Computed values

Q: What does r2SCAN give for tetragonal Mg2SnSiN4 (#82) (-1.5% biaxial strain in the (001) plane)?
A: The lowest ω_opt(Γ) (< 0 if imaginary) is 230.7 cm^-1, the mean electronic dielectric constant ε∞ is 4.791, the orientationally averaged refractive index in the long-wavelength limit is 2.189 and the birefringence Δn (ne − no) is 0.085.

Q: What does HSE06 give for KFeF6 (R-3) (remark: doubtful: it includes the strain energy of another functional's geometry)?
A: The formation energy is -2.09 eV per atom.

Task: estimate the PBEsol result for hexagonal GdF3 (gadolinium fluoride) (#176).
Answer: cell volume per atom 13.9 Å³ per atom

Q: What does TM give for tetragonal Co3Pd5 (#123) (-1.5% biaxial strain in the (001) plane)?
A: The total magnetic moment per atom is 0.93 μB per atom.

Task: estimate the r2SCAN result for MgCd2Hg2Te5 (Cm).
Answer: calculated minimum vertical band gap 0.742 eV

Task: estimate the r2SCAN result for Li2ZnTi3O8 (P213) (+0.8% biaxial strain in the (001) plane).
Answer: lowest ω_opt(Γ) (< 0 if imaginary) 92.60 cm^-1, mean electronic dielectric constant ε∞ 4.583 and orientationally averaged refractive index in the long-wavelength limit 2.141

Task: estimate the PBEsol result for Au5NiP (P4/mmm).
Answer: DOS near EF (about ±0.2 eV) 0.603 states/eV per atom, polycrystalline shear modulus in the Voigt-Reuss-Hill approximation 28.57 GPa, aggregate Young's modulus Y (VRH) 80.53 GPa, elastic constant C11 186.7 GPa, elastic constant C12 130.0 GPa and elastic constant C13 135.0 GPa

Q: What does PET-OMat-S (machine-learned potential) give for Mg2Sc6O (Fm-3m) (-1.5% biaxial strain in the (110) plane)?
A: The cell volume per atom is 20.6 Å³ per atom.

Q: What does PBEsol give for tetragonal Pt5NiP (#123)?
A: The formation energy is -0.22 eV per atom.

Q: What does HISS give for monoclinic Nb2NiBi (#11)?
A: The calculated bandgap energy is 0.00 eV.

Task: estimate the rev-vdW-DF2 result for orthorhombic SnClI (#62) (-0.5% uniaxial strain along [010]).
Answer: E_strain 0.065 meV/atom and uniaxial normal stress (compression negative) -0.124 GPa

Task: estimate the PBEsol result for rutile VO2 (P42/mnm).
Answer: DOS near EF (about ±0.2 eV) 0.507 states/eV per atom, spin polarization near the Fermi level 82.58 % and highest spin magnetic moment among all atomic sites 1.016 Bohr magnetons

Task: estimate the PBEsol result for orthorhombic Ti4AlGa (#65).
Answer: cell volume per atom 16.0 Å³ per atom

Task: estimate the PET-MAD-S 1.6 (machine-learned potential) result for hexagonal Ag3AlB8 (#191).
Answer: formation energy 0.34 eV per atom

Q: What does rigid-ion Morse (force field) give for orthorhombic SrCaSn2O6 (#31) (remark: without LO-TO splitting)?
A: The ω_max(Γ) is 835 cm^-1.

Q: What does AM05 give for InPbI3 (Cmcm)?
A: The compression modulus is 21 GPa.